Compound & Symmetry & System & Method & Result \\
\hline
chalcopyrite LiInTe$_2$ & I$\bar{4}$2d & free carriers (electrons) & HSE06 + spin-orbit coupling & thermoelectric power (TEP) at 900 K with doping of 1e+18 per cubic centimetre -612 μV K⁻¹; thermoelectric power (TEP) at 900 K with doping of 1e+19 per cubic centimetre -418 μV K⁻¹; thermoelectric power (TEP) at 900 K with doping of 1e+20 per cubic centimetre -253 μV K⁻¹; thermoelectric power (TEP) at 900 K with doping of 1e+21 per cubic centimetre -131 μV K⁻¹ \\
BiAsS$_3$ & Pnma & hole transport & HSE06 + spin-orbit coupling & thermoelectric power (TEP) at 900 K with doping of 1e+18 per cubic centimetre 710 μV K⁻¹; thermoelectric power (TEP) at 900 K with doping of 1e+19 per cubic centimetre 540 μV K⁻¹; thermoelectric power (TEP) at 900 K with doping of 1e+20 per cubic centimetre 343 μV K⁻¹; thermoelectric power (TEP) at 900 K with doping of 1e+21 per cubic centimetre 150 μV K⁻¹ \\
Sr$_8$Sb$_4$OF$_2$ & I4/mmm & free carriers (electrons) & r2SCAN + spin-orbit coupling & thermoelectric power (TEP) at 900 K with doping of 1e+18 per cubic centimetre -570 μV K⁻¹; thermoelectric power (TEP) at 900 K with doping of 1e+19 per cubic centimetre -376 μV K⁻¹; thermoelectric power (TEP) at 900 K with doping of 1e+20 per cubic centimetre -194 μV K⁻¹; thermoelectric power (TEP) at 900 K with doping of 1e+21 per cubic centimetre -65 μV K⁻¹ \\
ordered Ga$_{0.5}$Al$_{0.5}$N & P3m1 & hole transport & r2SCAN + spin-orbit coupling & thermoelectric power (TEP) at 900 K with doping of 1e+18 per cubic centimetre 787 μV K⁻¹; thermoelectric power (TEP) at 900 K with doping of 1e+19 per cubic centimetre 589 μV K⁻¹; thermoelectric power (TEP) at 900 K with doping of 1e+20 per cubic centimetre 392 μV K⁻¹; thermoelectric power (TEP) at 900 K with doping of 1e+21 per cubic centimetre 204 μV K⁻¹ \\
LiSr$_2$SiO$_4$F & P2$_1$/m & free carriers (electrons) & HSE06 + spin-orbit coupling & thermoelectric power (TEP) at 900 K with doping of 1e+18 per cubic centimetre -539 μV K⁻¹; thermoelectric power (TEP) at 900 K with doping of 1e+19 per cubic centimetre -343 μV K⁻¹; thermoelectric power (TEP) at 900 K with doping of 1e+20 per cubic centimetre -160 μV K⁻¹ \\
BaNbVO$_6$ & P3 & hole transport & r2SCAN + spin-orbit coupling & thermoelectric power (TEP) at 900 K with doping of 1e+18 per cubic centimetre 842 μV K⁻¹; thermoelectric power (TEP) at 900 K with doping of 1e+19 per cubic centimetre 644 μV K⁻¹; thermoelectric power (TEP) at 900 K with doping of 1e+20 per cubic centimetre 446 μV K⁻¹; thermoelectric power (TEP) at 900 K with doping of 1e+21 per cubic centimetre 256 μV K⁻¹ \\
Ag$_2$ZrTe$_3$ & C2/m & free carriers (electrons) & HSE06 + spin-orbit coupling & thermoelectric power (TEP) at 900 K with doping of 1e+18 per cubic centimetre -114 μV K⁻¹; thermoelectric power (TEP) at 900 K with doping of 1e+19 per cubic centimetre -435 μV K⁻¹; thermoelectric power (TEP) at 900 K with doping of 1e+20 per cubic centimetre -268 μV K⁻¹; thermoelectric power (TEP) at 900 K with doping of 1e+21 per cubic centimetre -81 μV K⁻¹ \\
InVO$_4$-V & - & free carriers (electrons) & HSE06 + spin-orbit coupling & thermoelectric power (TEP) at 900 K with doping of 1e+18 per cubic centimetre -778 μV K⁻¹; thermoelectric power (TEP) at 900 K with doping of 1e+19 per cubic centimetre -580 μV K⁻¹; thermoelectric power (TEP) at 900 K with doping of 1e+20 per cubic centimetre -382 μV K⁻¹; thermoelectric power (TEP) at 900 K with doping of 1e+21 per cubic centimetre -189 μV K⁻¹ \\